{"formula": "CdAl2GeN4", "sg": "I-42m", "xc": "DFT (PBEsol)", "atomic volume [A^3/atom]": 12}